First-principles data

Formula & Space group & Case & Theory & Remark & Result \\
\hline
Ta7Mo & R-3m & (11-20) surface, 4.6 Å film & HSE06 hybrid DFT & doubtful: it includes the strain energy of another functional's geometry & surface energy σ 2.7 J/m² \\
c-Zr3N4 & I-43d & Ca substituting for Zr, 1 in 12 & DFT-LDA & doubtful: it includes the strain energy of another functional's geometry & substitution energy 3.7 eV \\
IrNaS$_2$ & P-3m1 & (11-20) surface, 9.1 Å slab & HSE06 hybrid DFT & - & conduction band minimum below the vacuum level 3.9 eV \\
tetragonal perovskite SnTiO3 & P4mm & - & GW (G0W0@HSE06) & - & median energy of optical transitions 8.055 eV \\
orthorhombic thallium bromide & - & neutral bromine vacancy defect (VBr), 24-atom simulation cell, Br-rich chemical potentials & DFT-LDA & doubtful: it includes the strain energy of another functional's geometry & formation enthalpy 3.3 eV \\
GaIn$_5$As$_4$Sb$_2$ & P3m1 & germanium incorporated on the arsenic sublattice (GeAs) (site 1 of 4), site fraction 1/12 & DFT-LDA & doubtful: it includes the strain energy of another functional's geometry & substitution energy 1.0 eV \\
HfVSi2O7 & C2 & neutral O vacancy (site 2 of 4), 33-atom cell & AK13 & - & cell spin magnetic moment 8.999 μB; highest spin moment of any atom 2.772 μB \\
Ag$_7$Cr & Fm-3m & neutral silver vacancy defect (VAg) (next to 10 Ag and 2 Cr), 32-atom supercell & r2SCAN meta-GGA & - & DOS within ~0.4 eV of E$_F$ 0.286 states/eV per atom; near-E$_F$ spin polarization -7.05 %; cell spin magnetic moment 18.47 μB; highest spin moment of any atom 4.204 μB \\
SnRbCl$_2$I & P2$_1$/m & - & HSE06 hybrid DFT & - & calculated E$_{gap}$ 2.7 eV \\
Hf3RhCoCuAl3 & P-6 & neutral Hf vacancy, 27-atom cell, from the pure elements & r2SCAN meta-GGA & - & formation enthalpy 3.7 eV \\
palladium ditelluride & Pnma & neutral palladium vacancy defect (VPd), 24-atom supercell & r2SCAN+SOC & - & DOS within ~0.4 eV of E$_F$ 0.464 states/eV per atom \\
TiZrBa$_2$O$_6$ & Fm-3m & - & rigid-ion Morse (force field) & - & volume 14 Å3/atom \\
In$_8$P$_7$Sb & R3m & neutral indium vacancy defect (VIn) (site 1 of 8), 48-atom supercell & DFT (PBEsol) & doubtful: the moment doesn't fit the electron count, so bands are partly filled on this k-mesh & cell spin magnetic moment 0.773 μB; highest spin moment of any atom 0.134 μB \\
ZrSc$_2$BaO$_6$ & Pmn2$_1$ & yttrium incorporated on the barium sublattice (YBa), site fraction 1/4 & SCAN+rVV10 & doubtful: it includes the strain energy of another functional's geometry & substitution energy 0.2 eV \\
CuLaO$_3$ & P2$_1$/c & - & r2SCAN meta-GGA & doubtful & average electron effective mass 4.22 m_e \\
Sn$_5$Ge$_7$ & P3 & bismuth incorporated on the tin sublattice (BiSn) (next to 1 Ge and 3 Sn), site fraction 1/15 & HSE12s & - & DOS within ~0.4 eV of E$_F$ 0.167 states/eV per atom \\